| Compound | Space group | Functional | Result |
|---|---|---|---|
| orthorhombic LaNi2Al10 | Cmcm, #63 | DFT (r2SCAN) | electrons per atom (filled shells, Al 3p) 2.1; band centre from the Fermi level (filled shells, Al 3p) -4.37 eV |
| monoclinic SrCuVTe3 | P21/m, #11 | r2SCAN+rVV10 | electrons per atom (filled shells, Cu 3d) 9.8; band centre from the Fermi level (filled shells, Cu 3d) -2.65 eV; electrons per atom (filled shells, V 3d) 3.8; band centre from the Fermi level (filled shells, V 3d) -1.30 eV; electrons per atom (filled shells, Te 5s) 1.8; band centre from the Fermi level (filled shells, Te 5s) -11.19 eV |
| monoclinic C4H8Cd3N6O10S2 | P21/c, #14 | r2SCAN+rVV10 | electrons per atom (filled shells, Cd 4d) 10; band centre from the valence band top (filled shells, Cd 4d) -5.90 eV; electrons per atom (filled shells, C 2p) 2.5; band centre from the valence band top (filled shells, C 2p) -4.66 eV; electrons per atom (filled shells, O 2p) 5.0; band centre from the valence band top (filled shells, O 2p) -2.87 eV |
| orthorhombic BaNdGaO4 | P212121, #19 | DFT (r2SCAN) | electrons per atom (filled shells, Ga 4p) 0.8; band centre from the valence band top (filled shells, Ga 4p) -2.71 eV; electrons per atom (filled shells, O 2p) 5.0; band centre from the valence band top (filled shells, O 2p) -1.46 eV |
| triclinic Ag7NbS6 | P1, #1 | DFT (r2SCAN) | electrons per atom (filled shells, Ag 4d) 9.8; band centre from the valence band top (filled shells, Ag 4d) -3.65 eV; electrons per atom (filled shells, Nb 4d) 3.9; electrons per atom (filled shells, S 3p) 4.7; band centre from the valence band top (filled shells, S 3p) -3.06 eV |
| orthorhombic BaAg2GeTe4 | I222, #23 | r2SCAN+rVV10 | electrons per atom (filled shells, Ge 4p) 2.5; electrons per atom (filled shells, Te 5s) 1.8; band centre from the Fermi level (filled shells, Te 5s) -11.53 eV; electrons per atom (filled shells, Te 5p) 4.7; band centre from the Fermi level (filled shells, Te 5p) -2.99 eV |
| monoclinic ordered Ta2.5Nb2.5Ir | C2/m, #12 | DFT (r2SCAN) | electrons per atom (filled shells, Ta 5d) 4.0; band centre from the Fermi level (filled shells, Ta 5d) -2.09 eV; electrons per atom (filled shells, Nb 4d) 4.3; band centre from the Fermi level (filled shells, Nb 4d) -2.21 eV; electrons per atom (filled shells, Ir 5d) 7.8; band centre from the Fermi level (filled shells, Ir 5d) -3.76 eV |
| orthorhombic YGe2 | Cmmm, #65 | DFT (r2SCAN) | electrons per atom (filled shells, Y 4d) 2.2; band centre from the Fermi level (filled shells, Y 4d) -2.69 eV; electrons per atom (filled shells, Ge 4s) 1.4; band centre from the Fermi level (filled shells, Ge 4s) -8.68 eV; electrons per atom (filled shells, Ge 4p) 2.8; band centre from the Fermi level (filled shells, Ge 4p) -3.27 eV |